{"compound": "(2×2)-O_hcp/Ru(0001) at θ_O = 0.25", "system": "surface Ru atom (bonded to O and 9 Ru, and to Br of the adsorbate; 1.1 Å below the adsorbate-free surface's top heavy atom; one of 3 alike) beside reacted SiBr4 (split into Br2Si (on O and Ru) and 2 × Br (on Ru)), coverage 0.99 per nm²", "method": "PBEsol ΔSCF on r2SCAN+rVV10 geometries", "remark": "its lab check passed, but had no case like this; other products may be lower", "Ru 3d5/2 binding energy (referenced to the Fermi level, calibrated to one measured line) [eV]": 280.09, "Ru 3d5/2 chemical shift referenced to the substrate's own Ru 3d5/2 line [eV]": 0.10}